First-principles data

[HSE06 on r2SCAN geometries] amorphous-phase In2O3, In atom (bonded to 4 O; 3.99 Å from the defect) at an O vacancy holding one H (charge +1; as H on metal; the missing O was bonded to 4 In; nearest metals In at 1.9 Å, In at 2.2 Å, In at 2.3 Å, In at 2.5 Å and In at 3.7 Å) (remark: such values missed their lab check, which had only other elements; a learned potential made the glass): ¹¹⁵In NQCC (C_Q) = 108 MHz
[HSE06 on r2SCAN geometries] a-InGaZnO (In:Ga:Zn = 5:1:6), In atom (bonded to 6 O; 3.06 Å from the defect) at interstitial H (charge -1; as a hydroxyl; nearest metals Zn at 2.3 Å, Zn at 2.4 Å, In at 2.7 Å, In at 2.7 Å and In at 3.1 Å) (remark: such values missed their lab check, which had only other elements; a learned potential made the glass; metals trap two of the electrons, and in HSE06 such forms are almost never as stable as charge +1; includes a lasting rearrangement of the glass): ¹¹⁵In NQCC (C_Q) = -212 MHz
[LAK on r2SCAN geometries] amorphous-phase InGaZnO4, In atom (bonded to 5 O; to 6 O without the defect; 2.34 Å from the defect) at an O vacancy holding one H (charge +1; as H on metal; the missing O was bonded to 3 In and 1 Ga; nearest metals In at 2.1 Å, In at 2.2 Å, Ga at 2.3 Å, In at 2.3 Å and Ga at 3.3 Å) (remark: such values missed their lab check, which had only other elements; a learned potential made the glass): ¹¹⁵In NQCC (C_Q) = -148 MHz
[DFT-r2SCAN] a-InGaZnO (In:Ga:Zn = 1:4:1), In atom (bonded to 5 O; 2.91 Å from the defect) at an O vacancy (charge +2; the missing O was bonded to 1 In and 2 Ga; nearest metals Ga at 2.1 Å, Ga at 2.3 Å, Ga at 2.5 Å, In at 2.9 Å and Ga at 2.9 Å) (remark: such values missed their lab check, which had only other elements; a learned potential made the glass): ¹¹⁵In NQCC (C_Q) = -152 MHz, EFG tensor asymmetry = 0.64
[DFT-r2SCAN] amorphous In-Ga-Zn oxide (In:Ga:Zn = 2:1:1), In atom (bonded to 5 O; to 6 O without the defect; 3.76 Å from the defect) at an O vacancy (charge +2; the missing O was bonded to 2 In and 1 Ga; nearest metals In at 2.3 Å, Ga at 2.4 Å, In at 2.4 Å, In at 2.7 Å and Ga at 3.5 Å) (remark: such values missed their lab check, which had only other elements; a learned potential made the glass; includes a lasting rearrangement of the glass): ¹¹⁵In NQCC (C_Q) = 249 MHz, EFG tensor asymmetry = 0.32
[LAK on r2SCAN geometries] a-InGaZnO (In:Ga:Zn = 2:1:3), In atom (bonded to 5 O at 2.13 to 2.18 Å), melt-quench model no. 1, without defects (remark: such values missed their lab check, which had only other elements; a learned potential made the glass): ¹¹⁵In NQCC (C_Q) = 174 MHz
[DFT-r2SCAN] amorphous In-Ga oxide (In:Ga = 1:1), In atom (bonded to 6 O; 3.97 Å from the defect) at an O vacancy holding one H (charge +1; as H on metal; the missing O was bonded to 2 In and 1 Ga; nearest metals In at 1.8 Å, In at 2.0 Å, Ga at 2.8 Å, In at 3.6 Å and Ga at 3.7 Å) (remark: such values missed their lab check, which had only other elements; a learned potential made the glass; includes a lasting rearrangement of the glass): ¹¹⁵In NQCC (C_Q) = 239 MHz, EFG tensor asymmetry = 0.42
[LAK on r2SCAN geometries] amorphous In-Ga-Zn oxide (In:Ga:Zn = 3:1:2), In atom (bonded to 5 O; to 6 O without the defect; 2.42 Å from the defect) at an O vacancy holding two H (charge 0; as two H on metals; the missing O was bonded to 2 In and 1 Ga; nearest metals Ga at 1.8 Å, In at 2.1 Å, In at 2.4 Å, Ga at 3.4 Å and Zn at 3.5 Å) (remark: such values missed their lab check, which had only other elements; a learned potential made the glass): ¹¹⁵In NQCC (C_Q) = -193 MHz
[HSE06 on r2SCAN geometries] amorphous indium-gallium oxide (1:2 In:Ga), In atom (bonded to 6 O at 2.04 to 2.40 Å), melt-quench model no. 2, without defects (remark: such values missed their lab check, which had only other elements; a learned potential made the glass): ¹¹⁵In NQCC (C_Q) = -303 MHz
[LAK on r2SCAN geometries] a-InGaZnO (In:Ga:Zn = 4:1:1), In atom (bonded to 5 O; 3.73 Å from the defect) at an O vacancy holding one H (charge +1; as H on metal; the missing O was bonded to 2 In and 2 Ga; nearest metals Ga at 1.8 Å, Ga at 2.0 Å, In at 2.3 Å, In at 2.4 Å and Ga at 3.4 Å) (remark: such values missed their lab check, which had only other elements; a learned potential made the glass): ¹¹⁵In NQCC (C_Q) = -218 MHz
[HSE06 on r2SCAN geometries] a-InGaZnO (In:Ga:Zn = 3:1:1), In atom (bonded to 6 O; to 5 O without the defect; 3.04 Å from the defect) at interstitial H (charge -1; as H on metal; nearest metals In at 1.8 Å, Ga at 1.9 Å, In at 2.8 Å, In at 3.0 Å and In at 3.2 Å) (remark: such values missed their lab check, which had only other elements; a learned potential made the glass; usually not the lowest form at this charge): ¹¹⁵In NQCC (C_Q) = 230 MHz
[LAK on r2SCAN geometries] a-InGaZnO (In:Ga:Zn = 5:1:3), In atom (bonded to 6 O; 2.64 Å from the defect) at interstitial H (charge +1; as a hydroxyl; nearest metals Zn at 2.4 Å, In at 2.6 Å, Ga at 2.6 Å, In at 2.8 Å and In at 3.1 Å) (remark: such values missed their lab check, which had only other elements; a learned potential made the glass): ¹¹⁵In NQCC (C_Q) = 170 MHz
[DFT-r2SCAN] amorphous indium-zinc oxide (1:1 In:Zn), In atom (bonded to 5 O; 3.92 Å from the defect) at an O vacancy holding one H (charge -1; as H on metal; the missing O was bonded to 2 In and 1 Zn; nearest metals In at 1.6 Å, In at 1.8 Å, Zn at 2.3 Å, In at 3.2 Å and In at 3.3 Å) (remark: such values missed their lab check, which had only other elements; a learned potential made the glass; the structure isn't a minimum in HSE06; it may ionize in a larger cell; metals trap two of the electrons, and in HSE06 such forms are almost never as stable as charge +1): ¹¹⁵In NQCC (C_Q) = -201 MHz, EFG tensor asymmetry = 0.16
[LAK on r2SCAN geometries] a-InGaZnO (In:Ga:Zn = 10:1:1), In atom (bonded to 5 O; 2.75 Å from the defect) at an O vacancy holding two H (charge +2; as one H on metal and a hydroxyl; the missing O was bonded to 3 In; nearest metals In at 1.8 Å, In at 2.3 Å, In at 2.3 Å, In at 3.2 Å and In at 3.6 Å) (remark: such values missed their lab check, which had only other elements; a learned potential made the glass): ¹¹⁵In NQCC (C_Q) = 109 MHz
[LAK on r2SCAN geometries] amorphous indium-zinc oxide (1:3 In:Zn), In atom (bonded to 6 O; 2.66 Å from the defect) at interstitial H (charge +1; as a hydroxyl; nearest metals Zn at 2.4 Å, Zn at 2.4 Å, Zn at 2.4 Å, In at 2.5 Å and In at 2.7 Å) (remark: such values missed their lab check, which had only other elements; a learned potential made the glass; the sign means little, as η is near 1): ¹¹⁵In NQCC (C_Q) = 139 MHz
[DFT-r2SCAN] amorphous indium-gallium oxide (3:1 In:Ga), In atom (bonded to 5 O; 3.19 Å from the defect) at an O vacancy (charge +2; the missing O was bonded to 4 In; nearest metals In at 2.3 Å, In at 2.3 Å, In at 2.5 Å, In at 3.0 Å and In at 3.2 Å) (remark: such values missed their lab check, which had only other elements; a learned potential made the glass; includes a lasting rearrangement of the glass; the sign means little, as η is near 1): ¹¹⁵In NQCC (C_Q) = 201 MHz, EFG tensor asymmetry = 0.95
[LAK on r2SCAN geometries] amorphous indium-zinc oxide (1:2 In:Zn), In atom (bonded to 5 O and 1 H; to 6 O without the defect; 2.17 Å from the defect) at an O vacancy holding two H (charge 0; as two H on metals; the missing O was bonded to 2 In and 2 Zn; nearest metals Zn at 1.9 Å, In at 2.1 Å, In at 2.2 Å, Zn at 3.0 Å and Zn at 3.3 Å) (remark: such values missed their lab check, which had only other elements; a learned potential made the glass): ¹¹⁵In NQCC (C_Q) = 119 MHz
[DFT-r2SCAN] a-InGaZnO (In:Ga:Zn = 2:1:2), In atom (bonded to 6 O at 2.14 to 2.27 Å), melt-quench model no. 4, without defects (remark: such values missed their lab check, which had only other elements; a learned potential made the glass): ¹¹⁵In NQCC (C_Q) = 115 MHz, EFG tensor asymmetry = 0.64
[HSE06 on r2SCAN geometries] a-InGaZnO (In:Ga:Zn = 4:2:3), In atom (bonded to 5 O; 3.09 Å from the defect) at an O vacancy (charge +2; the missing O was bonded to 2 In and 1 Zn; nearest metals Zn at 2.0 Å, In at 2.4 Å, In at 2.6 Å, In at 3.1 Å and Zn at 3.1 Å) (remark: such values missed their lab check, which had only other elements; a learned potential made the glass): ¹¹⁵In NQCC (C_Q) = -227 MHz
[r2SCAN with semicore states] amorphous indium-gallium oxide (2:1 In:Ga), In atom (bonded to 5 O at 2.02 to 2.22 Å), melt-quench model no. 1, without defects (remark: such values missed their lab check, which had only other elements; a learned potential made the glass): ¹¹⁵In NQCC (C_Q) = 309 MHz
[DFT-r2SCAN] amorphous In-Ga-Zn oxide (In:Ga:Zn = 2:2:1), In atom (bonded to 6 O; to 5 O without the defect; 2.64 Å from the defect) at interstitial H (charge -1; as a hydroxyl; nearest metals Ga at 2.4 Å, In at 2.6 Å, In at 2.6 Å, In at 2.6 Å and In at 2.9 Å) (remark: such values missed their lab check, which had only other elements; a learned potential made the glass; it may ionize in a larger cell; metals trap two of the electrons, and in HSE06 such forms are almost never as stable as charge +1): ¹¹⁵In NQCC (C_Q) = 195 MHz, EFG tensor asymmetry = 0.21
[LAK on r2SCAN geometries] a-InGaZnO (In:Ga:Zn = 1:3:2), In atom (bonded to 4 O and 1 H; to 5 O without the defect; 1.98 Å from the defect) at an O vacancy holding one H (charge +1; as H on metal; the missing O was bonded to 2 In, 1 Ga and 1 Zn; nearest metals Ga at 1.7 Å, In at 2.1 Å, In at 2.6 Å, Zn at 2.6 Å and Ga at 3.7 Å) (remark: such values missed their lab check, which had only other elements; a learned potential made the glass): ¹¹⁵In NQCC (C_Q) = -327 MHz
[DFT-r2SCAN] amorphous indium-zinc oxide (5:1 In:Zn), In atom (neighbours O at 2.10, 2.10, 2.15 and 2.19 Å; H at 1.87 Å; nearest metal Zn at 2.92 Å; 1.87 Å from the defect) at interstitial H (charge -1; as H on metal; nearest metals In at 1.9 Å, In at 2.0 Å, In at 2.2 Å, In at 3.2 Å and Zn at 3.3 Å) (remark: such values missed their lab check, which had only other elements; a learned potential made the glass; usually not the lowest form at this charge; the sign means little, as η is near 1): ¹¹⁵In NQCC (C_Q) = 170 MHz, EFG tensor asymmetry = 0.95